Q: What does TASK on r2SCAN geometries give for magnesium-doped AlP (F-43m) with a dopant concentration of 7.6×10²⁰ atoms/cm³ (3.12% of the aluminum replaced) (neutral dopants in a periodic supercell, undoped r2SCAN lattice parameters, without SOC) (remark: the same calculation in HSE06 missed its lab check)?
A: The calculated dopant-induced band-gap change ΔE_g between host-derived band edges is -0.034 eV.

Q: What does HSE06 on r2SCAN geometries give for Cd-doped 3C-SiC (F-43m) with 3.12% of the Si sites substituted (1.5×10²¹ cm⁻³) (neutral dopants in a periodic supercell, undoped r2SCAN lattice parameters, without SOC) (remark: not checked against measurements; the valence band edge is ill-defined)?
A: The calculated average energy of the next-to-lowest minority-spin dopant-induced band in the gap, from the valence band edge is 1.11 eV, the calculated bottom of the second-lowest minority-spin impurity band in the gap above the valence band edge is 0.96 eV, the calculated E_top of the second-lowest minority-spin gap impurity band, referenced to E_V is 1.17 eV, the occupation of the second-lowest minority-spin in-gap impurity band is 0.0 %, the Cd share of the second-lowest minority-spin impurity band in the gap is 18 % and the proportion of the second-lowest in-gap impurity band localised on the neighbours of Cd (minority spin) is 39 %.

Q: What does HSE06 on r2SCAN geometries give for an O atom (bonded to 1 In, 1 Ga and 1 Zn; 1.64 Å from the defect) at interstitial H (charge +1; as a hydroxyl; nearest metals Ga at 2.3 Å, Zn at 2.3 Å, Zn at 2.7 Å, Ga at 2.8 Å and In at 3.0 Å) in low-density non-crystalline InGaZnO4 (mass density 5.53 g/cm³) (remark: such values missed their lab check; a learned potential made the glass)?
A: The ¹⁷O quadrupolar coupling constant C_Q is 3.92 MHz.

Q: What does HSE give for a substitutional gold dopant adjacent to a substitutional selenium dopant in c-Si (charge 0, spin 1/2, about Cs symmetry, nucleus: Si with 4 Si at 2.35 to 2.36 Å, 5.82 Å from the atom with the most spin, mean of 2 alike) (remark: sensitive to the k-mesh; the isotropic part lacks core polarization)?
A: The isotropic HFCC of ²⁹Si is -10.8 MHz and the anisotropic part b of the silicon-29 hyperfine interaction (where A∥ = a + 2b) is -1.94 MHz.

Q: What does HSE06 on r2SCAN geometries give for an O atom (bonded to 2 In, 1 Ga and 1 Zn; 3.11 Å from the defect) at interstitial H (charge +1; as a hydroxyl; nearest metals Ga at 2.7 Å, Ga at 2.7 Å, In at 2.8 Å, In at 2.8 Å and In at 3.0 Å) in amorphous In-Ga-Zn oxide (In:Ga:Zn = 4:1:1) (remark: such values missed their lab check; a learned potential made the glass)?
A: The ¹⁷O quadrupolar coupling constant C_Q is 2.66 MHz.

Q: What does rev-vdW-DF2 give for the dissociation of adsorbed HI into adsorbed H and I on the Si-terminated (112) surface of tetragonal WSi2 precovered with 6.4 I per nm² (slab cell with a surface area of 1.24 nm²) (remark: not checked against measurements; the surface itself rearranges)?
A: The reaction energy relative to isolated adsorbed species, without coadsorbate interactions is -0.92 eV.

Task: estimate the r2SCAN+rVV10 result for the etch step Cl(g) → Cl (on its neighbour Si), with none of the surface's bonds parted (the first reaction of Cl• near the Si-Si back bond of (*Ge)(*GeCl)(*Si)SiCl) on Si0.5Ge0.5(100)-(2×1), with one Cl on each dimer atom (1.22 nm² cell) (remark: this method missed its lab check on barriers; another bond may react more easily; its electronic state is in doubt; one random arrangement of the alloy; semilocal DFT tends to lower or remove radicals' barriers; the etchant has already bound at the start; the saddle may be that of another motion; without the halogen atom's spin-orbit coupling).
Answer: energy of the TS referenced to the separated reactants -1.46 eV

Q: What does r2SCAN with HSE06 band edges give for lithium replacing lead in orthorhombic perovskite PbZrO3 in Pbam, no. 55 (Wyckoff site 4g, coordinated by 4 O atoms, average bond length 2.50 Å) (remark: a further charge may be stable; this method missed its lab check)?
A: The highest stable defect charge state is 1 e and the q_min (lowest stable charge state) is -1 e.

Q: What does HSE give for cadmium replacing aluminum in wurtzite AlN in P6_3mc, no. 186 (charge 0, spin 1/2, about C3v symmetry, nucleus: N with 4 Al at 1.91 to 1.92 Å, 5.22 Å from the atom with the most spin)?
A: The p-orbital spin population in the atom's PAW sphere is 0.009 electrons.

Q: What does r2SCAN+rVV10 give for monoclinic (P21/c) Hf0.5Zr0.5O2 with Zn on 3.12% of the cation sites and W on 3.12% of the cation sites (stress-free, one quasi-random Hf15Zr15ZnWO64 cell)?
A: The Zn effective coordination number is 5.6, the mean bond distance of Zn to its bonded neighbours is 2.131 Å, the Hf effective coordination number is 6.7, the mean bond distance of Hf to its bonded neighbours is 2.126 Å, the Zr effective coordination number is 6.7 and the mean bond distance of Zr to its bonded neighbours is 2.136 Å.

Task: estimate the HSE06 ΔSCF on r2SCAN+rVV10 geometries result for a C atom (in C6H17N2OZr; bonded to 3 H and N; C-N 1.45 Å) of the adsorbed product of the step O-Zr(NEtMe)3* + H2O → O-Zr(NEtMe)2(OH)* + HNEtMe (earlier: Zr(NEtMe)4 binds at O-H and loses NEtMe as HNEtMe) on α-cristobalite SiO2(101) with 4.9 single silanols per nm² (coverage 0.61 per nm²) (remark: not checked against measurements; the product may have lower forms).
Answer: carbon 1s core-level binding-energy shift relative to gas-phase TEMAZ C bonded to 3 H and N, averaged over 4 atoms 0.35 eV

Task: estimate the HSE06 on r2SCAN geometries result for an O atom (bonded to 2 Ga and 1 Zn at 1.85 to 2.02 Å) in amorphous Ga-Zn oxide (Ga:Zn = 2:1) (defect-free, quenched sample 4) (remark: such values missed their lab check; a learned potential made the glass).
Answer: ¹⁷O quadrupolar coupling constant C_Q 4.92 MHz

Q: What does rev-vdW-DF2 give for the reaction NH2* + O* → NH* + OH* on Al/Cu-terminated θ-CuAl2(101) (remark: not checked against measurements)?
A: The reaction energy relative to isolated adsorbed species, without coadsorbate interactions is 0.74 eV.

Q: What does r2SCAN+rVV10//rev-vdW-DF2 give for the reaction Ru(Me-amd)2(CO)2* → Ru(Me-amd)(CO)2* + Me-amd* on Ru(0001) precovered with 13.2 Al per nm² (1.59 nm² cell, Me-amd: N,N'-dimethylacetamidinate) (remark: the same calculation in rev-vdW-DF2 missed its lab check on clean surfaces' barriers; the surface itself rearranges; the search may have missed a lower arrangement of the layer; the clean surface was searched harder than the layer; DFT didn't follow the whole path; it binds differently on the clean surface)?
A: The change in apparent activation energy relative to the clean surface, both measured from the gas phase is 3.09 eV.

Q: What does HSE06 on r2SCAN geometries give for the recoil ejection of GeF2 from the surface of clean Ge(100)-p(2×2) buckled-dimer surface after addition of 6.3 HF per nm² (whole GeF2 group kicked along the outward surface normal, 2 Ge–Ge bonds to the surface, group's Ge atom 3.38 Å below the topmost atom, 1.28 nm² cell, 0 K) (remark: the same calculation in r2SCAN missed its lab check on differences between elements' cohesive energies)?
A: The unrelaxed binding energy of GeF2 (cost of removal as a neutral unit, all atoms fixed) is 2.67 eV.

Task: estimate the HSE06 ΔSCF on r2SCAN geometries result for the nearest metal to an H on metal at an O vacancy holding one H (charge -1; with two electrons trapped on metals) in non-crystalline Ga-Zn oxide of metal composition Ga:Zn = 1:5 (remark: not checked against measurements; a learned potential made the glass; without the cell's charged background, about 0.2 eV higher per unit of positive charge; some sites may ionize in a larger cell; some sites aren't minima in HSE06; most sites are probably less stable than at charge +1).
Answer: average Zn 2p binding energy shift for 19 sites occupied by Zn, with respect to the Zn average in the defect-free film 0.05 eV, ΔE_B(Zn 2p) relative to the Zn average in the defect-free film (minimum of 19 Zn sites) -0.50 eV, Zn 2p core-level binding energy shift relative to the Zn average in the defect-free film (maximum over 19 sites where the atom is Zn) 0.44 eV, Zn 2p core-level shift (CLS) from the mean Zn 2p binding energy of the defect-free film, averaged over the 4 sites with 2 O and 1 H nearest neighbours 0.21 eV and Zn 2p core-level shift (CLS) from the mean Zn 2p binding energy of the defect-free film, averaged over the 14 sites with 3 O and 1 H nearest neighbours 0.01 eV

Q: What does r2SCAN ΔSCF on HSE06 geometries give for a Si atom (bonded to 4 N at 1.77 to 1.91 Å; 3.5 Å from the defect's centre; 1.4 Å into the amorphous Si3N4 from the interface at the N face (000-1) of GaN) at interstitial H (charge +1; 0.2 Å into the amorphous Si3N4 from the interface at the N face (000-1) of GaN) in a stack of Si3N4 on the polar planes of GaN (remark: atoms' shifts narrowly missed their lab check; one small model of the interface; the frozen core made Si's shifts 12% too large in test molecules)?
A: The Si 2p BE shift vs. the same atom without the defect is 0.30 eV.

Q: What does transition-state theory on HSE06//r2SCAN+rVV10 with r2SCAN+rVV10's prefactor give for Hf adatom (single, isolated) on monolayer h-BN (remark: the same calculation in r2SCAN+rVV10 missed its lab check on barriers)?
A: The single-path hopping rate in the most favourable direction at 25 °C is 7.2e+10 s⁻¹.

Q: What does HSE06 (partly with r2SCAN force constants) + T-matrix and Boltzmann transport give for tin replacing carbon in zincblende SiC (defect conc. 1E20/cm3, q = +3, 3 unpaired e⁻, excl. free-carrier scattering) (remark: the same calculation in r2SCAN missed its lab check on dopants that give free carriers; leaves out scattering by the defect's spin or reorientation; from a small supercell, whose images affect the defect strongly)?
A: The average phonon-defect scattering rate at 2 THz due to the mass difference only is 1.2 ns⁻¹, the average phonon-defect scattering rate at 3 THz due to the mass difference only is 10 ns⁻¹, the average phonon-defect scattering rate at 4 THz due to the mass difference only is 79 ns⁻¹, the average phonon-defect scattering rate at 6 THz due to the mass difference only is 300 ns⁻¹, the average phonon-defect scattering rate at 8 THz due to the mass difference only is 83 ns⁻¹ and the average phonon-defect scattering rate at 12 THz due to the mass difference only is 72 ns⁻¹.

Q: What does r²SCAN give for arsenic replacing oxygen in corundum-type Ga2O3 (charge state +5, As relaxed off-center, resembling an interstitial–vacancy pair) (remark: rough, as a distortion around the defect is nearly unstable)?
A: The stretching constant k(As–Ga) for the 4th nearest Ga among atoms neighboring As or its starting site is 2.8 eV/Å².

Task: estimate the HSE06 ΔSCF on r2SCAN geometries result for silicon replacing lanthanum adjacent to the hydrogen interstitial in A-type La2O3 (charge +2, atom: O with 5 La at 2.40 to 2.79 Å, 3.7 Å from the defect) (remark: such values missed their lab check).
Answer: O 1s binding energy shift with respect to the corresponding site in the pristine bulk -0.10 eV and ΔE_B(O 1s) relative to the perfect-crystal O site average -0.36 eV

Q: What does optB88-vdW on rev-vdW-DF2 geometries give for an ordered monolayer of the phosphonic acid C4H11O3P (R-PO(OH)2 → RPO3* + H2, R = butyl) on clean Ag(111) (coverage 3.97 molecules nm⁻², 2 per surface cell) (remark: this kind of calculation missed its lab check; such changes were mostly too negative; noisy by about 0.05 eV)?
A: The ΔΦ is 0.57 eV.

Q: What does r²SCAN give for tin-doped AlSb (F-43m) with a dopant concentration of 5.4×10²⁰ atoms/cm³ (3.12% of the aluminum replaced) (non-SOC calculation, ordered array of charge-neutral dopants, undoped r2SCAN+rVV10 cell parameters) (remark: not checked against measurements; its carriers are neither clearly free nor bound)?
A: The calculated mean energy of the in-gap dopant band (VBM = 0) is 1.42 eV, the calculated lowest energy of the dopant-induced band in the gap, referenced to the top of the valence band is 1.05 eV, the calculated in-gap impurity band maximum above the valence band edge is 1.54 eV, the proportion of in-gap impurity band states occupied by electrons is 50 %, the proportion of the impurity-induced gap states residing on tin is 20 % and the weight of the in-gap impurity band on the neighbors of Sn is 46 %.

Q: What does PBEsol on HSE06 geometries give for the silver interstitial in m-HfO2 (charge +2, spin 1/2, about Ci symmetry, nucleus: Hf with 7 O at 2.04 to 2.22 Å, 2.99 Å from the atom with the most spin, mean of 2 alike) (remark: hardly checked against measurements for such a metal; the isotropic part lacks core polarization)?
A: The A_iso(¹⁷⁷Hf) is -5.46 MHz and the dipolar ¹⁷⁷Hf hyperfine coupling constant T (A∥ = a_iso + 2T) is -0.20 MHz.

Q: What does r²SCAN give for a Zn atom (bonded to 4 O; 3.20 Å from the defect) at interstitial H (charge +1; as a hydroxyl; nearest metals Zn at 2.3 Å, Ga at 2.6 Å, Ga at 2.7 Å, In at 2.9 Å and Zn at 2.9 Å) in a-In–Ga–Zn–O with cation ratio In:Ga:Zn = 1:1:4 (remark: such values missed their lab check; a learned potential made the glass)?
A: The ⁶⁷Zn quadrupole coupling constant (C_Q) is -13.6 MHz and the electric field gradient asymmetry parameter is 0.82.

Task: estimate the optB88-vdW//rev-vdW-DF2 result for Al(N(CH3)2)3Cl* → Al(N(CH3)2)3* + Cl* on the Al/Cu-terminated η2-CuAl(001) surface (axis setting b < c < a) (remark: the same calculation in rev-vdW-DF2 missed its lab check).
Answer: transition-state energy relative to the adsorbed reactant 1.12 eV

Task: estimate the RPBE//r2SCAN+rVV10 result for the etch step HF(g) → F (on 1 Si) + H (on 1 N), with the surface's N-Si parted (HF splitting its H-F bond, starting over Si and N) on bare β-Si3N4(10-10) (1.32 nm² cell) (remark: not checked against measurements).
Answer: E_a (from the adsorbed state) 0.10 eV, ΔE‡ measured from the separated reactants -0.21 eV and energy barrier for the reverse reaction 2.05 eV

Q: What does DD-RSH-CAM give for nickel replacing zinc in inverse spinel Zn2SnO4 in P4_122, no. 91 (at the 4a Wyckoff position with 6 O nearest neighbours, average distance 2.13 Å) (remark: this method missed its lab check on levels)?
A: The emission linewidth at 300 K for electron capture by the +1 charge state is 0.67 eV.

Task: estimate the binary-encounter-Bethe (BEB) theory on G0W0 levels//ωB97X-D3(BJ) result for gaseous NiCp2 (name: bis(cyclopentadienyl)nickel) (remark: not checked against measurements).
Answer: Maxwell-averaged electron ionisation rate coefficient ⟨σv⟩ at T_e = 2 eV 1.4e-15 m³/s, Maxwell-averaged electron ionisation rate coefficient ⟨σv⟩ at T_e = 3 eV 8.2e-15 m³/s, Maxwell-averaged electron ionisation rate coefficient ⟨σv⟩ at T_e = 5 eV 4.4e-14 m³/s and Maxwell-averaged electron ionisation rate coefficient ⟨σv⟩ at T_e = 10 eV 2e-13 m³/s

Q: What does r²SCAN give for strontium replacing zirconium in monoclinic ZrO2 (net spin moment: 1 μB for charge +1, 0 μB for charge 0) (remark: the same atoms are lower as another defect; such values missed their lab check)?
A: The energy of the effective phonon mode at charge +1, 1D configuration coordinate for the +1/0 transition is 24 meV, the reorganization energy in charge state 0, from the optimized geometry of charge state +1 is 1.19 eV, the dimensionless Huang–Rhys coupling constant S for the defect relaxing in charge state 0 from its charge +1 geometry is 33, the energy of the effective phonon mode at charge 0, 1D configuration coordinate for the +1/0 transition is 30 meV and the emission linewidth at 0 K for electron capture by the +1 charge state is 0.52 eV.

Q: What does optB88-vdW//rev-vdW-DF2 give for Ni(CH2CHCH2)2* → Ni(CH2CHCH2)* + CH2CHCH2* on the (111) face of NiSi, Ni/Si-terminated, with 1.7 CH2CHCH2 nm⁻² preadsorbed (slab cell with a surface area of 1.16 nm²) (remark: the same calculation in rev-vdW-DF2 missed its lab check on clean surfaces' barriers; the layer rearranges into a higher form than its reference, and a lower one may exist)?
A: The transition-state energy relative to the adsorbed reactant is 0.13 eV and the E_TS relative to the gas-phase reactant is -2.03 eV.

Task: estimate the harmonic transition-state theory on r2SCAN+rVV10//rev-vdW-DF2 result for the dissociation of SiClF* into SiF* and Cl* on the Si-terminated HfSi(210) surface (lattice parameters b < c < a) (remark: the same calculation in rev-vdW-DF2 missed its lab check on barriers).
Answer: 200 °C forward rate constant, log10(k/s⁻¹) 10.5, 300 °C forward rate constant, log10(k/s⁻¹) 10.9, 400 °C forward rate constant, log10(k/s⁻¹) 11.2 and log10 of the reverse rate constant in s⁻¹ at 300 °C, per site at unit coverages 11.0